Formula	System	Method	Remark	Result
the gas-phase protolysis Sn(CH3)3F + HF → Sn(CH3)2F2 + CH4	-	transition-state theory with Eckart tunneling on ωB97M-V//ωB97X-D3(BJ)	this method missed its lab check on rates	decadic logarithm of the reaction rate constant in cm³ per molecule per second at 100 °C in the high-pressure limit -23.1; decadic logarithm of the reaction rate constant in cm³ per molecule per second at 200 °C in the high-pressure limit -21.0; decadic logarithm of the reaction rate constant in cm³ per molecule per second at 300 °C in the high-pressure limit -19.6; decadic logarithm of the reaction rate constant in cm³ per molecule per second at 400 °C in the high-pressure limit -18.6
gas-phase proton-transfer ligand exchange between WO₂Cl₂ and CH₃CH(CH₃)OH forming WO₂(CH₃CH(CH₃)O)Cl + HCl	-	transition-state theory with Eckart tunneling on PBE0-D3(BJ)//ωB97X-D3(BJ)	the same calculation in ωB97M-V missed its lab check on rates	decadic logarithm of the reaction rate constant in cm³ per molecule per second at 100 °C in the high-pressure limit -16.5; decadic logarithm of the reaction rate constant in cm³ per molecule per second at 200 °C in the high-pressure limit -16.3; decadic logarithm of the reaction rate constant in cm³ per molecule per second at 300 °C in the high-pressure limit -16.2; decadic logarithm of the reaction rate constant in cm³ per molecule per second at 400 °C in the high-pressure limit -16.0
the gas-phase protolysis SiH3N(CH3)2 + CH3CH(CH3)OH → SiH3OCH(CH3)2 + HN(CH3)2	-	transition-state theory with Eckart tunneling on PBE0-D3(BJ)//ωB97X-D3(BJ)	the same calculation in ωB97M-V missed its lab check on rates	decadic logarithm of the reaction rate constant in cm³ per molecule per second at 100 °C in the high-pressure limit -22.0; decadic logarithm of the reaction rate constant in cm³ per molecule per second at 200 °C in the high-pressure limit -20.8; decadic logarithm of the reaction rate constant in cm³ per molecule per second at 300 °C in the high-pressure limit -20.0; decadic logarithm of the reaction rate constant in cm³ per molecule per second at 400 °C in the high-pressure limit -19.3
gas-phase ligand-exchange reaction TaBr₅ + SiH(CH₃)₃ → TaHBr₄ + SiBr(CH₃)₃	-	transition-state theory with Eckart tunneling on PW6B95-D3(BJ)//ωB97X-D3(BJ)	not checked against measurements	decadic logarithm of the reaction rate constant in cm³ per molecule per second at 100 °C in the high-pressure limit -20.6; decadic logarithm of the reaction rate constant in cm³ per molecule per second at 200 °C in the high-pressure limit -19.5; decadic logarithm of the reaction rate constant in cm³ per molecule per second at 300 °C in the high-pressure limit -18.7; decadic logarithm of the reaction rate constant in cm³ per molecule per second at 400 °C in the high-pressure limit -18.1
gas-phase protolysis Mo(CH2CHCH2)Cp(CO)2 + CH3CH(CH3)OH → Mo(CH3CH(CH3)O)Cp(CO)2 + CH3CHCH2	-	transition-state theory with Eckart tunneling on PBE0-D3(BJ)//ωB97X-D3(BJ)	the same calculation in ωB97M-V missed its lab check on rates	decadic logarithm of the reaction rate constant in cm³ per molecule per second at 100 °C in the high-pressure limit -27.4; decadic logarithm of the reaction rate constant in cm³ per molecule per second at 200 °C in the high-pressure limit -25.0; decadic logarithm of the reaction rate constant in cm³ per molecule per second at 300 °C in the high-pressure limit -23.4; decadic logarithm of the reaction rate constant in cm³ per molecule per second at 400 °C in the high-pressure limit -22.2
gas-phase reaction of MoF₅ with HN(CH₃)₂ to form Mo(N(CH₃)₂)F₄ by proton transfer and HF elimination	-	transition-state theory with Eckart tunneling on PW6B95-D3(BJ)//ωB97X-D3(BJ)	the same calculation in ωB97M-V missed its lab check on rates; overstated, as the saddle lies below the reactants	decadic logarithm of the reaction rate constant in cm³ per molecule per second at 100 °C in the high-pressure limit -13.8; decadic logarithm of the reaction rate constant in cm³ per molecule per second at 200 °C in the high-pressure limit -14.0; decadic logarithm of the reaction rate constant in cm³ per molecule per second at 300 °C in the high-pressure limit -14.1; decadic logarithm of the reaction rate constant in cm³ per molecule per second at 400 °C in the high-pressure limit -14.1
gas-phase protonolysis of (MeCp)Rh(chd) by N₂H₄, giving Rh(NH₂NH)(chd) and MeCpH	MeCpH: 1-methylcyclopentadiene, chd: 1,3-cyclohexadiene	transition-state theory with Eckart tunneling on r2SCAN-D4//ωB97X-D3(BJ)	the same calculation in ωB97M-V missed its lab check on rates	decadic logarithm of the reaction rate constant in cm³ per molecule per second at 100 °C in the high-pressure limit -31.3; decadic logarithm of the reaction rate constant in cm³ per molecule per second at 200 °C in the high-pressure limit -27.8; decadic logarithm of the reaction rate constant in cm³ per molecule per second at 300 °C in the high-pressure limit -25.5; decadic logarithm of the reaction rate constant in cm³ per molecule per second at 400 °C in the high-pressure limit -23.8
the gas-phase ligand exchange NbBr5 + SiCl4 → NbBr4Cl + SiBrCl3	-	transition-state theory with Eckart tunneling on ωB97M-V//ωB97X-D3(BJ)	not checked against measurements	decadic logarithm of the reaction rate constant in cm³ per molecule per second at 100 °C in the high-pressure limit -29.0; decadic logarithm of the reaction rate constant in cm³ per molecule per second at 200 °C in the high-pressure limit -26.1; decadic logarithm of the reaction rate constant in cm³ per molecule per second at 300 °C in the high-pressure limit -24.2; decadic logarithm of the reaction rate constant in cm³ per molecule per second at 400 °C in the high-pressure limit -22.8
the gas-phase protolysis TaCl3I2 + HI → TaCl2I3 + HCl	-	transition-state theory with Eckart tunneling on CCSD(T)//ωB97X-D3(BJ)	the same calculation in ωB97M-V missed its lab check on rates; its basis overbinds saddles with such heavy atoms, so the barrier is probably too low	decadic logarithm of the reaction rate constant in cm³ per molecule per second at 100 °C in the high-pressure limit -17.3; decadic logarithm of the reaction rate constant in cm³ per molecule per second at 200 °C in the high-pressure limit -16.6; decadic logarithm of the reaction rate constant in cm³ per molecule per second at 300 °C in the high-pressure limit -16.1; decadic logarithm of the reaction rate constant in cm³ per molecule per second at 400 °C in the high-pressure limit -15.7
bimolecular oxidative-addition reaction between Pt(CH₃)₂(CO)(g) and SiH₂Cl₂(g) producing Pt(SiH₂Cl)(CH₃)₂Cl(CO)(g)	-	transition-state theory with Eckart tunneling on PBE0-D3(BJ)//ωB97X-D3(BJ)	the same calculation in ωB97M-V missed its lab check on rates; overstated, as the saddle lies below the reactants; may be far slower at low pressure	decadic logarithm of the reaction rate constant in cm³ per molecule per second at 100 °C in the high-pressure limit -13.0; decadic logarithm of the reaction rate constant in cm³ per molecule per second at 200 °C in the high-pressure limit -13.5; decadic logarithm of the reaction rate constant in cm³ per molecule per second at 300 °C in the high-pressure limit -13.9; decadic logarithm of the reaction rate constant in cm³ per molecule per second at 400 °C in the high-pressure limit -14.1
gas-phase silylation Ti(CH3)2Cp2 + SiH4 → Ti(SiH3)(CH3)Cp2 + CH4	-	transition-state theory with Eckart tunneling on PW6B95-D3(BJ)//ωB97X-D3(BJ)	not checked against measurements	decadic logarithm of the reaction rate constant in cm³ per molecule per second at 100 °C in the high-pressure limit -28.9; decadic logarithm of the reaction rate constant in cm³ per molecule per second at 200 °C in the high-pressure limit -25.9; decadic logarithm of the reaction rate constant in cm³ per molecule per second at 300 °C in the high-pressure limit -23.9; decadic logarithm of the reaction rate constant in cm³ per molecule per second at 400 °C in the high-pressure limit -22.5
formation of PtOCl₂(CO)₂ and N₂ from PtCl₂(CO)₂ and N₂O by gas-phase O-atom transfer	-	transition-state theory with Eckart tunneling on PBE0-D3(BJ)//ωB97X-D3(BJ)	the same calculation in ωB97M-V missed its lab check on rates; a lower saddle may exist; needs a change of spin, so may be far slower; a path in another spin may be far faster; strong spin-orbit coupling is left out; a far lower saddle may exist	log10 of the high-pressure-limit rate constant (cm³ molecule⁻¹ s⁻¹) for the triplet pathway at 100 °C -55.7; log10 of the high-pressure-limit rate constant (cm³ molecule⁻¹ s⁻¹) for the triplet pathway at 200 °C -46.5; log10 of the high-pressure-limit rate constant (cm³ molecule⁻¹ s⁻¹) for the triplet pathway at 300 °C -40.5; log10 of the high-pressure-limit rate constant (cm³ molecule⁻¹ s⁻¹) for the triplet pathway at 400 °C -36.3
gas-phase insertion pathway from SiF₄ + SiF₂ to SiF₃SiF₃	-	transition-state theory with Eckart tunneling on PBE0-D3(BJ)//ωB97X-D3(BJ)	the same calculation in ωB97M-V missed its lab check on rates; may be far slower at low pressure	decadic logarithm of the reaction rate constant in cm³ per molecule per second at 100 °C in the high-pressure limit -23.7; decadic logarithm of the reaction rate constant in cm³ per molecule per second at 200 °C in the high-pressure limit -21.6; decadic logarithm of the reaction rate constant in cm³ per molecule per second at 300 °C in the high-pressure limit -20.1; decadic logarithm of the reaction rate constant in cm³ per molecule per second at 400 °C in the high-pressure limit -19.1
reaction of RhF₆ with CH₃OH to form Rh(CH₃O)F₅ and HF in the gas phase	-	transition-state theory with Eckart tunneling on PW6B95-D3(BJ)//ωB97X-D3(BJ)	the same calculation in ωB97M-V missed its lab check on rates; in ωB97M-V at 300 °C it's limited by collisions, so only an upper bound; a structure keeps a stray imaginary mode; needs a change of spin, so may be far slower; overstated, as the saddle lies below the reactants	log10 of the high-pressure-limit rate constant (cm³ molecule⁻¹ s⁻¹) at 100 °C on the quartet surface -9.4; log10 of the high-pressure-limit rate constant (cm³ molecule⁻¹ s⁻¹) at 200 °C on the quartet surface -9.3; log10 of the high-pressure-limit rate constant (cm³ molecule⁻¹ s⁻¹) at 300 °C on the quartet surface -9.3; log10 of the high-pressure-limit rate constant (cm³ molecule⁻¹ s⁻¹) at 400 °C on the quartet surface -9.3
MoF₅ + Al(N(CH₃)₂)3 → Mo(N(CH₃)₂)F₄ + Al(N(CH₃)₂)2F (ligand exchange, gas phase)	-	transition-state theory with Eckart tunneling on ωB97M-V//ωB97X-D3(BJ)	not checked against measurements; in ωB97M-V at 300 °C it's limited by collisions, so only an upper bound; a lower saddle may exist; overstated, as the saddle lies below the reactants; the pair may be trapped as a complex	decadic logarithm of the reaction rate constant in cm³ per molecule per second at 100 °C in the high-pressure limit -9.6; decadic logarithm of the reaction rate constant in cm³ per molecule per second at 200 °C in the high-pressure limit -9.6; decadic logarithm of the reaction rate constant in cm³ per molecule per second at 300 °C in the high-pressure limit -9.5; decadic logarithm of the reaction rate constant in cm³ per molecule per second at 400 °C in the high-pressure limit -9.5
reaction of SiHF₂N(CH₃)₂ with HF to form SiF₃N(CH₃)₂ and H₂ in the gas phase	-	transition-state theory with Eckart tunneling on r2SCAN-D4//ωB97X-D3(BJ)	the same calculation in ωB97M-V missed its lab check on rates	decadic logarithm of the reaction rate constant in cm³ per molecule per second at 100 °C in the high-pressure limit -25.6; decadic logarithm of the reaction rate constant in cm³ per molecule per second at 200 °C in the high-pressure limit -23.1; decadic logarithm of the reaction rate constant in cm³ per molecule per second at 300 °C in the high-pressure limit -21.4; decadic logarithm of the reaction rate constant in cm³ per molecule per second at 400 °C in the high-pressure limit -20.2